DFT results

ZnCa [Cmcm, #63] / r2SCAN / shear modulus 14.7 GPa / Young's modulus 38.6 GPa / Poisson ratio 0.31 / density 3.35 g/cm³ / hydrostatic bulk modulus 34.2 GPa / universal anisotropy index 1.5; vs observed: density 3.23 g/cm³ (CrB type, X-ray density, X-ray diffraction)
VInNa2F6 [P1, #1] / r2SCAN+U shifted to the HSE06 gap / refractive index at 589 nm (at 24° from a) 1.61 / refractive index at 589 nm (at 7° from b) 1.62 / refractive index at 589 nm (nearly perpendicular to the ab plane) 1.62
Pt6NpB2 [P6/mmm, #191] / r2SCAN / resistivity times mean free path along worst axis 17.2 ×10⁻¹⁶ Ω m²
GdSiTe3 [R-3, #148] / r2SCAN+rVV10 / electrons per atom (filled shells, Gd 5d) 1.8 / electrons per atom (filled shells, Gd 4f) 7.1 / band centre from the valence band top (filled shells, Gd 4f) -5.02 eV / electrons per atom (filled shells, Si 3p) 2.5 / electrons per atom (filled shells, Te 5s) 1.8 / band centre from the valence band top (filled shells, Te 5s) -10.28 eV